Relaxed structures from a DFT study of randomly placed Si atoms on Zr sites in ZrSi2 (Cmcm); 5.9 per 100 lattice sites, or 18% of the Zr sites

They can include metastable forms, forms that only their symmetry keeps from distorting, and reference structures, such as a clean host or a free molecule. Many lattices were held, and may come from another functional. Learned potentials proposed many of the starting structures, and made any amorphous part.

A periodic cell (148 Si and 56 Zr atoms), relaxed in PBEsol with the lattice free:
204
Lattice="3.6679 -0.0015 -14.569 14.7114 0.0115 3.652 -0.0085 -14.6245 3.6382" pbc="T T T"
Si 5.512 -0.706 -13.631
Si 5.506 -3.554 -11.928
Si 9.207 -3.595 -11.856
Zr 3.638 -1.532 -11.865
Si 3.659 -10.907 -11.841
Si 3.7 -6.574 -11.785
Zr 7.317 -1.512 -11.806
Si 7.278 -6.489 -11.744
Si 14.558 -1.759 -11.218
Si 5.431 -5.448 -10.412
Si 12.501 -0.949 -10.224
Zr 3.683 -13.049 -10.079
Si 3.846 -8.258 -10.107
Si 7.198 -8.15 -10.064
Zr 9.245 -5.761 -10.075
Si 3.613 -3.698 -10.057
Si 7.366 -3.709 -10.065
Si 16.486 -0.724 -10.05
Zr 7.321 -13.078 -9.997
Si 9.191 -10.961 -10.006
Si 5.516 -10.907 -10.021
Si 11.02 -7.955 -9.974
Zr 12.848 -5.786 -10.016
Si 11.029 -3.607 -10.005
Si 9.284 -0.854 -10.039
Si 5.463 -0.719 -9.986
Si 14.708 -3.775 -9.894
Si 3.745 -6.626 -8.279
Si 5.462 -3.804 -8.262
Si 9.196 -13.872 -8.178
Si 12.855 -13.774 -8.162
Si 3.676 -10.979 -8.219
Si 7.359 -10.962 -8.175
Si 11.008 -10.955 -8.179
Si 14.702 -10.951 -8.187
Zr 9.186 -8.831 -8.218
Zr 12.862 -8.843 -8.185
Zr 16.517 -8.828 -8.167
Si 7.355 -6.518 -8.241
Si 14.686 -6.545 -8.194
Si 9.209 -3.767 -8.194
Si 12.845 -3.671 -8.156
Si 16.533 -3.658 -8.176
Zr 3.648 -1.647 -8.223
Zr 7.338 -1.634 -8.198
Zr 14.672 -1.546 -8.225
Si 5.349 -13.752 -8.113
Zr 5.491 -8.856 -8.12
Si 10.839 -6.391 -8.058
Zr 10.996 -1.579 -8.115
Si 7.313 -3.887 -6.542
Si 5.418 -0.673 -6.473
Zr 7.331 -13.134 -6.393
Si 5.568 -10.957 -6.378
Si 9.173 -10.995 -6.384
Si 12.848 -10.988 -6.387
Si 16.516 -10.967 -6.38
Si 7.408 -8.071 -6.386
Si 10.982 -8.113 -6.378
Si 14.69 -8.1 -6.353
Zr 5.468 -5.862 -6.372
Zr 12.88 -5.805 -6.375
Zr 16.502 -5.804 -6.366
Si 3.667 -3.711 -6.377
Si 14.701 -3.673 -6.368
Si 1.846 -0.785 -6.407
Si 12.884 -0.791 -6.377
Si 16.541 -0.752 -6.36
Zr 10.989 -13.114 -6.349
Zr 14.729 -13.069 -6.349
Si 3.568 -8.138 -6.287
Si 11.061 -3.666 -6.311
Si 9.114 -0.837 -6.29
Si 3.654 -12.527 -6.125
Si 9.222 -5.256 -5.799
Si 7.083 -1.87 -5.236
Si 12.877 -13.982 -4.634
Si 2.1 -13.829 -4.551
Si 5.257 -13.734 -4.579
Si 7.325 -11.085 -4.566
Si 11.05 -11.002 -4.571
Si 14.669 -10.967 -4.576
Si 7.404 -6.569 -4.596
Si 10.983 -6.58 -4.599
Si 1.828 -3.66 -4.552
Si 5.466 -3.696 -4.599
Zr 14.69 -1.558 -4.551
Si 9.037 -13.894 -4.465
Si 16.677 -13.8 -4.484
Si 3.597 -10.724 -4.451
Zr 5.562 -8.857 -4.511
Zr 9.169 -8.935 -4.458
Zr 12.865 -8.847 -4.542
Zr 16.529 -8.846 -4.548
Si 3.655 -6.558 -4.513
Si 14.687 -6.512 -4.537
Si 12.876 -3.662 -4.538
Si 16.508 -3.694 -4.543
Zr 3.668 -1.569 -4.549
Zr 11.086 -1.487 -4.526
Si 9.081 -3.284 -4.41
Zr 9.189 -5.657 -2.85
Zr 11.092 -13.142 -2.757
Si 9.155 -11.247 -2.845
Si 16.449 -11.012 -2.814
Si 3.565 -8.157 -2.783
Si 5.697 -0.896 -2.814
Si 1.853 -0.753 -2.754
Si 9.054 -0.817 -2.812
Zr 14.701 -13.14 -2.74
Si 12.855 -10.975 -2.742
Si 1.832 -10.919 -2.711
Si 11.027 -8.024 -2.693
Si 14.706 -8.016 -2.703
Zr 1.832 -5.77 -2.699
Zr 5.56 -5.752 -2.741
Zr 12.823 -5.785 -2.699
Zr 16.554 -5.796 -2.736
Si 3.681 -3.656 -2.733
Si 14.702 -3.675 -2.706
Si 7.302 -3.556 -2.683
Si 11.077 -3.623 -2.733
Si 12.901 -0.764 -2.713
Si 5.584 -10.905 -2.64
Si 7.403 -7.959 -2.614
Si 3.772 -12.593 -2.463
Si 7.231 -12.715 -2.055
Si 9.258 -9.231 -1.479
Si 16.201 -9.189 -1.174
Si 5.425 -13.897 -0.967
Si 1.948 -13.845 -1
Si 9.155 -13.837 -0.95
Si 12.895 -13.843 -0.898
Si 14.613 -11.052 -0.924
Si 11.049 -10.96 -0.919
Zr 12.898 -8.843 -0.887
Si 3.694 -6.548 -0.931
Si 14.698 -6.435 -0.875
Si 1.84 -3.631 -0.912
Si 5.477 -3.642 -0.895
Si 9.24 -3.642 -0.948
Si 12.872 -3.621 -0.913
Zr 3.691 -1.501 -0.917
Zr 11.024 -1.475 -0.944
Zr 14.708 -1.523 -0.89
Si 3.707 -10.828 -0.787
Zr 1.833 -8.825 -0.837
Zr 5.483 -8.751 -0.85
Si 10.838 -6.539 -0.826
Si 7.57 -6.333 -0.784
Zr 7.391 -1.548 -0.808
Si 7.381 -10.721 -0.699
Si 1.832 -11.075 0.818
Si 10.778 -8.345 0.754
Si 7.574 -8.094 0.794
Si 7.433 -3.946 0.766
Zr 3.698 -13.081 0.905
Zr 7.335 -13.059 0.897
Zr 11.035 -13.075 0.909
Zr 14.742 -13.096 0.899
Si 12.869 -10.968 0.922
Si 14.827 -8.099 0.852
Zr 5.487 -5.777 0.93
Zr 1.833 -5.743 0.894
Zr 12.824 -5.715 0.919
Si 3.694 -3.632 0.905
Si 14.714 -3.643 0.932
Si 5.512 -10.922 0.982
Si 9.232 -10.924 0.974
Si 3.64 -8.008 0.987
Si 11.185 -3.334 1.013
Si 12.746 -0.859 0.999
Si 5.556 -0.795 0.979
Si 9.347 -0.776 1.05
Si 9.728 -5.272 1.059
Si 7.466 -1.965 2.165
Si 1.903 -9.195 2.363
Si 7.473 -6.532 2.618
Si 5.509 -13.926 2.711
Si 9.181 -13.915 2.734
Si 1.86 -13.839 2.713
Si 14.681 -10.944 2.737
Zr 12.876 -8.81 2.701
Si 10.975 -6.679 2.652
Si 14.682 -6.553 2.727
Zr 14.741 -1.491 2.741
Si 12.897 -13.868 2.762
Si 7.341 -10.951 2.772
Si 11.053 -10.966 2.772
Si 3.708 -10.937 2.767
Zr 9.181 -8.862 2.807
Zr 5.554 -8.785 2.76
Si 9.239 -3.583 2.8
Si 12.907 -3.613 2.767
Zr 7.338 -13.08 4.533
Zr 14.743 -13.083 4.543
Si 12.873 -10.95 4.549
Zr 11.041 -13.073 4.552
Si 9.184 -10.983 4.58
Si 11.044 -8.107 4.562
Si 14.725 -8.064 4.605
Zr 12.852 -5.79 4.554
Si 14.702 -3.64 4.555
Si 12.863 -13.82 6.342

A periodic cell (148 Si and 56 Zr atoms), relaxed in PBEsol with the lattice free:
204
Lattice="3.6272 0.0125 -14.5477 -14.5793 0.0261 -3.6544 -3.6662 14.8145 -0.0227" pbc="T T T"
Zr -10.87 1.626 -17.403
Si -9.233 3.865 -17.33
Si -10.966 6.649 -17.31
Zr -12.791 8.979 -17.303
Si -10.959 11.115 -17.303
Si -12.714 14.192 -17.343
Si -1.769 5.252 -15.552
Si -3.688 8.168 -15.553
Si -1.836 0.803 -15.462
Si -9.133 0.887 -15.467
Si -5.678 0.861 -15.537
Si -10.966 3.665 -15.467
Si -7.303 3.66 -15.503
Zr -12.795 5.899 -15.499
Zr -9.136 5.862 -15.479
Si -10.958 8.23 -15.487
Si -7.282 8.231 -15.516
Si -12.782 11.131 -15.496
Si -9.151 11.162 -15.497
Si -5.482 11.21 -15.478
Zr -14.589 13.284 -15.526
Zr -10.982 13.275 -15.486
Zr -7.34 13.307 -15.496
Zr -3.621 13.346 -15.482
Si -3.673 3.618 -15.444
Si -5.302 5.462 -15.067
Si -3.547 6.628 -13.794
Si -7.179 6.652 -13.767
Si 1.817 3.746 -13.666
Si -0.179 6.605 -13.709
Si -10.94 6.669 -13.66
Zr -12.79 8.99 -13.684
Zr -9.131 9.026 -13.687
Zr -1.873 9.007 -13.677
Zr -5.488 9.06 -13.672
Si -14.619 11.127 -13.674
Si -10.977 11.142 -13.671
Si -0.016 11.11 -13.653
Si -7.324 11.179 -13.681
Si -3.661 11.177 -13.676
Si -5.471 14.038 -13.663
Si -12.856 14.099 -13.686
Si -9.169 14.082 -13.689
Zr -3.676 1.523 -13.642
Zr -7.343 1.573 -13.59
Zr 0.035 1.568 -13.629
Si -9.152 3.745 -13.623
Si -1.837 3.663 -13.592
Si -12.802 3.816 -13.63
Si -1.816 14.195 -13.609
Si -5.498 3.587 -13.539
Si -10.998 2.031 -13.122
Zr -5.453 5.867 -11.871
Si -3.7 8.133 -11.877
Si -7.293 8.172 -11.88
Si -0.047 8.166 -11.856
Si -10.955 8.266 -11.863
Si -12.783 11.143 -11.869
Si -1.805 11.122 -11.872
Si -9.141 11.187 -11.867
Si -5.509 11.188 -11.882
Si -9.205 0.695 -11.788
Si -5.506 0.776 -11.806
Si -1.801 0.78 -11.807
Si -7.333 3.75 -11.821
Si -3.66 3.709 -11.813
Si -0.01 3.737 -11.817
Zr -1.902 5.867 -11.791
Zr -12.799 5.974 -11.829
Zr -9.062 5.96 -11.827
Zr -14.683 13.246 -11.833
Zr -11.017 13.3 -11.849
Zr -7.312 13.326 -11.845
Zr -3.623 13.288 -11.81
Si 2.072 1.052 -11.736
Si -10.94 3.963 -11.72
Si -3.645 10.984 -10.198
Si -5.503 3.633 -10.074
Zr -9.111 9.032 -10.087
Zr -5.517 9.054 -10.077
Si -10.959 11.15 -10.062
Si -7.325 11.174 -10.056
Si -1.764 14.225 -10.059
Zr -7.358 1.573 -10.004
Zr -3.657 1.551 -10.001
Zr 0.017 1.633 -10.014
Zr -10.949 1.729 -10.032
Si -1.84 3.73 -10.007
Si -12.816 3.838 -10.028
Si -9.106 3.799 -10.001
Si -0.061 6.636 -10.003
Si -10.917 6.789 -9.98
Zr -1.868 8.926 -10.035
Zr -12.78 9.012 -10.02
Si -14.601 11.183 -10.05
Si -9.162 14.016 -10.023
Si -5.4 14.028 -9.952
Si -3.808 6.743 -9.919
Si -7.146 6.765 -9.918
Si -13.043 13.99 -9.865
Si -3.357 12.861 -8.798
Si -12.811 0.579 -8.403
Si -10.953 3.925 -8.285
Si -5.385 5.343 -8.317
Si -5.396 11.297 -8.3
Si -5.508 0.795 -8.199
Si -1.809 0.766 -8.164
Si -3.601 3.646 -8.198
Si -7.337 3.708 -8.184
Si -0.042 3.794 -8.201
Zr -9.05 5.928 -8.185
Zr -1.94 5.901 -8.161
Zr -12.79 5.967 -8.216
Si -14.602 8.232 -8.197
Si -0.037 8.233 -8.199
Si -1.795 11.026 -8.231
Si -12.753 11.109 -8.184
Si -9.125 11.083 -8.221
Zr -10.946 13.241 -8.202
Zr -7.306 13.285 -8.196
Si 1.819 0.677 -8.089
Si -9.24 0.871 -8.129
Si -3.861 8.333 -8.072
Si -10.746 8.408 -8.108
Si -7.439 8.355 -8.101
Si -14.508 12.941 -7.725
Si -11.309 1.941 -6.927
Si -2.736 13.742 -6.556
Si -6.817 6.589 -6.489
Si -16.425 14.051 -6.532
Zr -7.324 1.545 -6.362
Zr -3.673 1.562 -6.375
Zr -0.011 1.683 -6.391
Si -5.504 3.594 -6.401
Si -9.167 3.665 -6.416
Si -1.854 3.755 -6.381
Si -12.821 3.865 -6.435
Si -14.644 6.635 -6.401
Si -10.872 6.722 -6.415
Si -4.077 6.701 -6.36
Si -0.093 6.655 -6.371
Zr -12.756 8.949 -6.387
Zr -1.808 9.015 -6.384
Si -4.069 10.531 -6.434
Si -10.94 11.09 -6.395
Si -7.388 11.203 -6.379
Si -5.213 13.947 -6.427
Si -12.79 14.146 -6.378
Si -9.128 14.055 -6.399
Si -14.583 10.977 -6.297
Si -6.052 9.18 -6.247
Si -9.103 9.244 -5.805
Si -12.434 0.816 -4.707
Si -10.957 3.871 -4.682
Si -1.76 0.728 -4.592
Si -9.47 0.893 -4.565
Si -7.366 3.624 -4.563
Si -14.595 3.782 -4.609
Si -0.039 3.803 -4.571
Si -5.398 5.255 -4.594
Zr -12.741 5.948 -4.584
Zr -8.987 5.855 -4.605
Zr -1.964 5.902 -4.556
Si -14.599 8.21 -4.576
Si -3.779 8.299 -4.646
Si -12.727 11.095 -4.553
Zr -14.602 13.191 -4.642
Zr -10.946 13.256 -4.586
Zr -7.272 13.325 -4.595
Si -5.503 0.779 -4.541
Si -3.567 3.613 -4.548
Si -10.908 8.101 -4.504
Si -7.287 8.07 -4.546
Si -1.696 11.045 -4.531
Si -16.41 11.109 -4.528
Si -9.092 11.261 -4.476
Si -5.359 11.338 -4.516
Si -3.317 12.762 -4.31
Si -11.146 2.133 -3.034
Si -5.297 13.979 -2.854
Zr -3.616 1.51 -2.757
Zr 0.072 1.629 -2.766
Si -5.467 3.523 -2.781
Si -1.821 3.727 -2.756
Si -6.721 6.556 -2.76
Si -3.989 6.696 -2.799
Zr -12.765 8.98 -2.751
Zr -9.121 9.069 -2.774
Si -9.115 14.014 -2.752
Si -12.829 14.111 -2.811
Zr -7.345 1.525 -2.728
Si -9.117 3.823 -2.708
Zr -1.854 8.937 -2.734
Zr -5.496 9.105 -2.746
Si -10.961 11.135 -2.722
Si -7.291 11.196 -2.72
Si -10.648 6.485 -2.608
Si -3.629 11.036 -2.605
Si -1.753 0.751 -0.97
Si -3.563 3.611 -0.929
Zr -1.905 5.882 -0.949
Si -3.71 8.167 -0.933
Si -5.47 11.187 -0.895
Zr -3.616 13.267 -0.892
